{"compound": "gas-phase dissociation MgCpH → MgCp + H", "method": "PBE0-D3(BJ)//ωB97X-D3(BJ)", "remark": "not checked against measurements", "bond strength (BDE, 0 K) [eV]": 2.85}
{"compound": "the gas-phase dissociation GaMePh → GaMe + Ph", "method": "B2GP-PLYP-D3(BJ)//ωB97X-D3(BJ)", "remark": "not checked against measurements", "bond strength (BDE, 0 K) [eV]": 1.97}
{"compound": "gas-phase dissociation GeH3Me → GeH3 + CH3", "method": "CCSD(T)//ωB97X-D3(BJ)", "remark": "not checked against measurements", "bond strength (BDE, 0 K) [eV]": 3.32}
{"compound": "gas-phase dissociation SnMe3(dmae) → SnMe2(dmae) + CH3", "system": "dmae: 2-dimethylaminoethoxo", "method": "PBE0-D3(BJ)//ωB97X-D3(BJ)", "remark": "not checked against measurements", "bond strength (BDE, 0 K) [eV]": 2.68}
{"compound": "unimolecular gas-phase decomposition of SnH₂(NH₂)₂ to SnH₂(NH₂) + NH₂", "method": "B2GP-PLYP-D3(BJ)//ωB97X-D3(BJ)", "remark": "not checked against measurements", "bond strength (BDE, 0 K) [eV]": 3.11}
{"compound": "the gas-phase dissociation AlF3(CO) → AlF2(CO) + F", "method": "PBE0-D3(BJ)//ωB97X-D3(BJ)", "remark": "not checked against measurements", "bond strength (BDE, 0 K) [eV]": 6.48}
{"compound": "gas-phase bond fission of GaH₃(PH₃) yielding GaH₂(PH₃) + H", "method": "ωB97M-V//ωB97X-D3(BJ)", "remark": "not checked against measurements", "bond strength (BDE, 0 K) [eV]": 3.44}
{"compound": "gas-phase bond fission of TiCl₃(NH₂) yielding TiCl₂(NH₂) + Cl", "method": "CCSD(T)//ωB97X-D3(BJ)", "remark": "not checked against measurements; some of this molecule's thresholds have a large triples correction", "bond strength (BDE, 0 K) [eV]": 4.11}
{"compound": "gas-phase bond fission of SO₂I₂ yielding SOI₂ + O", "method": "CCSD(T)//ωB97X-D3(BJ)", "remark": "not checked against measurements", "bond strength (BDE, 0 K) [eV]": 3.95}
{"compound": "gas-phase dissociation RuCpCl(CO)2 → RuCl(CO)2 + Cp", "method": "ωB97M-V//ωB97X-D3(BJ)", "remark": "not checked against measurements", "bond strength (BDE, 0 K) [eV]": 3.50}
{"compound": "unimolecular gas-phase decomposition of Zr(SH)₃ to Zr(SH)₂ + SH", "method": "B2GP-PLYP-D3(BJ)//ωB97X-D3(BJ)", "remark": "not checked against measurements; a ground state's spin is unsure", "bond strength (BDE, 0 K) [eV]": 4.05}
{"compound": "gas-phase dissociation CMe2 → CMe + CH3", "method": "CCSD(T)//ωB97X-D3(BJ)", "remark": "not checked against measurements; a ground state's spin is unsure", "bond strength (BDE, 0 K) [eV]": 3.48}
{"compound": "gas-phase bond fission of GaCl₂(OCH₂CF₃) yielding GaCl(OCH₂CF₃) + Cl", "method": "ωB97M-V//ωB97X-D3(BJ)", "remark": "not checked against measurements", "bond strength (BDE, 0 K) [eV]": 4.22}
{"compound": "gas-phase dissociation AlF3(NCMe) → AlF2(NCMe) + F", "system": "NCMe: acetonitrile", "method": "PBE0-D3(BJ)//ωB97X-D3(BJ)", "remark": "not checked against measurements", "bond strength (BDE, 0 K) [eV]": 6.87}
{"compound": "the gas-phase dissociation CH2FBr → CH2Br + F", "method": "CCSD(T)//ωB97X-D3(BJ)", "remark": "not checked against measurements", "bond strength (BDE, 0 K) [eV]": 4.64}
{"compound": "the gas-phase dissociation PdCpF → PdF + Cp", "method": "ωB97M-V//ωB97X-D3(BJ)", "remark": "not checked against measurements; a ground state's spin is unsure", "bond strength (BDE, 0 K) [eV]": 2.05}
{"compound": "gas-phase bond fission of FeCl₃ yielding FeCl₂ + Cl", "method": "r2SCAN-D4//ωB97X-D3(BJ)", "remark": "not checked against measurements", "bond strength (BDE, 0 K) [eV]": 2.93}
{"compound": "gas-phase dissociation AlMe2(iPr) → AlMe2 + iPr", "method": "PBE0-D3(BJ)//ωB97X-D3(BJ)", "remark": "not checked against measurements", "bond strength (BDE, 0 K) [eV]": 2.86}
{"compound": "gas-phase dissociation PHMe2 → PHMe + CH3", "method": "CCSD(T)//ωB97X-D3(BJ)", "remark": "not checked against measurements", "bond strength (BDE, 0 K) [eV]": 3.05}
{"compound": "gas-phase bond fission of GeH₂Cl₂ yielding GeHCl₂ + H", "method": "r2SCAN-D4//ωB97X-D3(BJ)", "remark": "not checked against measurements", "bond strength (BDE, 0 K) [eV]": 3.26}
{"compound": "gas-phase dissociation ZrCpCl3 → ZrCl3 + Cp", "method": "r2SCAN-D4//ωB97X-D3(BJ)", "remark": "not checked against measurements", "bond strength (BDE, 0 K) [eV]": 4.04}
{"compound": "gas-phase dissociation As(OMe) → As + OCH3", "method": "B2GP-PLYP-D3(BJ)//ωB97X-D3(BJ)", "remark": "not checked against measurements", "bond strength (BDE, 0 K) [eV]": 2.73}
{"compound": "gas-phase dissociation TeH(vinyl) → TeH + C2H3", "method": "ωB97M-V//ωB97X-D3(BJ)", "remark": "not checked against measurements", "bond strength (BDE, 0 K) [eV]": 2.55}
{"compound": "gas-phase dissociation BMe(OiPr) → B(OiPr) + CH3", "method": "CCSD(T)//ωB97X-D3(BJ)", "remark": "not checked against measurements", "bond strength (BDE, 0 K) [eV]": 2.28}